Calculated properties

Within HSE06 ΔSCF on r²SCAN+rVV10 geometries, a surface Hf atom (bonded to 3 O, 4 F and H; 2.2 Å below the adsorbate-free surface's top heavy atom) beside intact adsorbed Si2H6 on monoclinic HfO2(-111) fluorinated to 18.3 F atoms/nm² (coverage 0.76 per nm²) (remark: its lab check passed, but had no case like this; the surface is metastable, as it has a lower form; less sure, as electrons probably drifted into a level that the hole pulls down; less sure for a transition metal in a compound) is found to have a Hf 4f7/2 core-level shift with respect to the substrate line of 0.97 eV.